DFT results

Crystal, Space group, Method, Theoretical minimum direct band gap [eV]
CsNCO, "R3m, no. 160", PBE0, 6.523